the gas-phase ligand exchange GaH2F + SiH4 → GaH3 + SiH3F / ωB97X-D3(BJ) / newly formed Ga–H bond distance in product 1: 1.57 Å / Mayer bond index for the Ga-H bond formed in the first product: 0.96 / Ga Hirshfeld charge (first product): 0.40 e / r(Si–F) for the bond formed in the second product: 1.61 Å / Mayer bond order of the second product's new silicon–fluorine bond: 1.06 / charge on the silicon centre in the second product by Hirshfeld partitioning: 0.43 e
Al/Nb-substituted BaTiO$_{3}$ in the perovskite structure (1 Ti-site Al and 1 Ti-site Nb per 8 f.u.), most stable configuration found, fully relaxed, monoclinic Cm, pseudocubic a ≤ b ≤ c / PBEsol on r²SCAN+rVV10 geometries (remark: this method missed its lab check) / ε$_{∞}$,aa: 5.85 / clamped-ion permittivity along the b axis: 5.85 / high-frequency dielectric constant along c: 5.77
OH-covered a-SiO$_{2}$ with 4.1 OH nm⁻², reaction O-H* + O-SnCl3* → (O)2SnCl2* + HCl (later ligand exchange; following O-H* + SnCl4 → O-SnCl3* + HCl; the grafted Sn is bonded to one O and one OH of the surface), slab model with a 1.45 nm² lateral cell / ωB97M-V//r²SCAN+rVV10 (remark: r2SCAN+rVV10 missed its lab check on barriers; one patch of a glass that a learned potential made) / activation energy E$_{a}$: 1.04 eV / energy barrier of the reverse surface reaction, from adsorbed products: 0.44 eV / overall energy barrier including desorption (largest rise from any state to a later one): 1.04 eV
Si, Zn$_{Si}$–Na$_{i}$, charge 0, spin 1/2, about Cs symmetry, nucleus: Si with 3 Si at 2.33 to 2.41 Å, 1 Zn at 2.71 Å and 1 Na at 2.77 Å, with the most spin / DD-PBE0 on HSE06 geometries (remark: probably depends on the cell's size; the isotropic part lacks core polarization) / ²⁹Si isotropic hyperfine coupling constant: -82.3 MHz / anisotropic ²⁹Si hyperfine constant b (A∥ = a + 2b): -32.3 MHz
AlI$_{3}$* dissociation into AlI$_{2}$* and I* on Al-terminated Al$_{3}$Ta(110) with 7.2 preadsorbed Br atoms per nm², slab area 1.4 × 10⁻¹⁴ cm² per cell / RPBE//rev-vdW-DF2 (remark: the layer has a lower arrangement that the search missed; the surface itself rearranges; counts from the reactant's rearranged layer; may include a further rebuilding of the surface; it binds differently on the clean surface) / difference in gas-referenced transition-state energy between the covered and clean surfaces (covered − clean): 2.18 eV
ZrF$_{4}$ in amorphous form, reaction Zr(NMe2)* + F* + HNMe2(g) → Zr(NMe2)2* + HF(g) at a top Zr atom (originally bonded to 6 F), periodic surface cell, 1.39 nm² in area / RPBE//r²SCAN+rVV10 (remark: not checked against measurements; a state may be metastable; one site of one small amorphous model) / ΔE of ligand uptake: 1.96 eV
monoclinic InGaZnO$_{4}$ in P2/m, #10, Mg$_{Zn}$–W$_{In}$, Ga and Zn ordered in rows, charge +2, spin 1/2, on the In site with 6 O at a mean 2.19 Å, about C1 symmetry, nucleus: Mg with 5 O at 1.95 to 2.18 Å, part of the defect, 3.6 Å from the atom with the most spin / DD-PBE0 on HSE06 geometries (remark: sensitive to the k-mesh; the isotropic part lacks core polarization) / isotropic HFCC of magnesium-25: -0.15 MHz / b(²⁵Mg) = (A∥ − a)/2: -0.09 MHz
single H adatom on bare CoSi2(111), ending in a Si-Co-Si trilayer / rev-vdW-DF2 (remark: the same calculation in r2SCAN+rVV10 missed its lab check on barriers) / E$_{d}$ (hopping, easiest direction): 0.505 eV